{"formula": "D019 Fe3Ge", "sg": "P63/mmc", "case": "Pb substituting for Ge, 16.7% Pb", "xc": "PBEsol+DMFT", "largest lasting moment of a d shell in the paramagnet [μB]": 1.464, "largest instantaneous moment of a d shell [μB]": 2.169}
{"formula": "ILi2O6Y", "sg": "R-3, No. 148", "xc": "HISS", "remark": "doubtful", "hole mass (harmonic mean over directions) [m_e]": 2.898}
{"formula": "As4Co2Pd2Ti3", "sg": "Pm, No. 6", "case": "Au_{Pd} (10-fold site), 1/6 substitution", "xc": "DFT (PBEsol)", "substitution energy [eV]": 0.91}
{"formula": "AgCu2", "case": "(11-20) slab, roughly 8 Å in thickness, a {211} face of the cubic parent, outermost silver substituted with aluminum", "xc": "hybrid DFT (HSE06)", "density of states within about 0.2 eV of the Fermi level [states/eV per atom]": 0.261}
{"formula": "Br6In2Zr", "sg": "R-3, No. 148", "xc": "optB88-vdW", "formation energy [eV/atom]": -1.57}
{"formula": "Pd4Rh (10-11)", "sg": "R-3m, No. 166", "case": "9.4-Å-thick slab", "xc": "rev-vdW-DF2", "remark": "doubtful: it includes the strain energy of another functional's geometry", "surface energy [J/m2]": 2.06}
{"formula": "Ge2PdY2 (100)", "sg": "P4/mbm, No. 127", "case": "6.8-Å-thick slab", "xc": "hybrid DFT (HSE06)", "remark": "doubtful: it includes the strain energy of another functional's geometry", "surface energy [J/m2]": 1.29}
{"formula": "Ti5NbRu6", "sg": "Immm", "xc": "PET-MAD-S 1.6 (machine-learned potential)", "bulk modulus [GPa]": 161}
{"formula": "Ga4Al2P3Sb3", "sg": "Pm", "case": "neutral Sb vacancy (next to 1 Al and 3 Ga), 24-atom cell", "xc": "DFT (r2SCAN)", "mean outward shift of the defect site's first shell of neighbours [Å]": -0.180, "largest shift of a host atom [Å]": 0.376}
{"formula": "stannous sulfide", "sg": "P2_12_12_1, No. 19", "experiment": "SnS (α, orthorhombic): smallest direct gap 1.3 eV", "xc": "hybrid DFT (HSE06)", "computed smallest direct gap [eV]": 1.741}
{"formula": "BaIrAlO6", "sg": "P312", "case": "(11-20) surface, 5.1 Å film", "xc": "DFT (PBEsol)", "surface energy [J/m2]": 0.61}
{"formula": "Sc5Co4Sn", "sg": "P4/mmm", "case": "(110) surface, 8.7 Å film", "xc": "MACE-MPA-0 (machine-learned potential)", "surface energy [J/m2]": 1.34}